Simulation summary

Q: What does HSE06 with spin-orbit coupling where it matters, averaged at 300 K, over all directions give for chalcopyrite BeGeAs2?
A: The ⟨m_h*⟩ (HSE06) is 0.35 m₀.

Task: estimate the HSE06 with spin-orbit coupling where it matters, averaged at 300 K, over all directions result for beryllium selenide (BeSe) (space group P63/mmc).
Answer: ⟨m_h*⟩ (HSE06) 0.43 m₀

Task: estimate the HSE06 with spin-orbit coupling where it matters, averaged at 300 K, over all directions result for HgGa2Se2 (space group R-3m).
Answer: ⟨m_h*⟩ (HSE06) 0.38 m₀

Task: estimate the HSE06 with spin-orbit coupling where it matters, averaged at 300 K, over all directions result for InAlS3 (space group P61).
Answer: ⟨m_h*⟩ (HSE06) 2.67 m₀

Q: What does HSE06 with spin-orbit coupling where it matters, averaged at 300 K, over all directions give for Ca2UO5 (space group P21/c)?
A: The ⟨m_h*⟩ (HSE06) is 11.47 m₀.

Task: estimate the HSE06 with spin-orbit coupling where it matters, averaged at 300 K, over all directions result for AgZnInSe3 (space group Cc) (carriers: holes).
Answer: ⟨m_h*⟩ (HSE06) 0.62 m₀

Q: What does HSE06 with spin-orbit coupling where it matters, averaged at 300 K, over all directions give for Li4VO4F (space group P21) (carriers: both)?
A: The ⟨m_h*⟩ (HSE06) is 9.16 m₀.

Task: estimate the HSE06 with spin-orbit coupling where it matters, averaged at 300 K, over all directions result for AgZnGaS3 (space group Cm).
Answer: ⟨m_h*⟩ (HSE06) 0.99 m₀

Q: What does HSE06 with spin-orbit coupling where it matters, averaged at 300 K, over all directions give for Zn2VN3 (space group Cmc21)?
A: The ⟨m_h*⟩ (HSE06) is 1.17 m₀.

Q: What does HSE06 with spin-orbit coupling where it matters, averaged at 300 K, over all directions give for In3AsP2 (space group Cc)?
A: The ⟨m_h*⟩ (HSE06) is 0.491 m₀.

Q: What does HSE06 with spin-orbit coupling where it matters, averaged at 300 K, over all directions give for phoenicochroite (dilead chromate oxide) (carriers: holes)?
A: The ⟨m_h*⟩ (HSE06) is 1.78 m₀.

Q: What does HSE06 with spin-orbit coupling where it matters, averaged at 300 K, over all directions give for Cd4ZnS5 (space group Cmc21) (carriers: holes)?
A: The ⟨m_h*⟩ (HSE06) is 1.19 m₀.

Q: What does HSE06 with spin-orbit coupling where it matters, averaged at 300 K, over all directions give for NaAlS2 (space group I-42d)?
A: The ⟨m_h*⟩ (HSE06) is 1.36 m₀.

Q: What does HSE06 with spin-orbit coupling where it matters, averaged at 300 K, over all directions give for AgGa3P2Se2 (space group P-4m2)?
A: The ⟨m_h*⟩ (HSE06) is 0.76 m₀.

Q: What does HSE06 with spin-orbit coupling where it matters, averaged at 300 K, over all directions give for Sr3Ga2As4 (space group C2/c)?
A: The ⟨m_h*⟩ (HSE06) is 0.31 m₀.

Q: What does HSE06 with spin-orbit coupling where it matters, averaged at 300 K, over all directions give for SrNb2O4 (space group Pbcm)?
A: The ⟨m_h*⟩ (HSE06) is 0.66 m₀.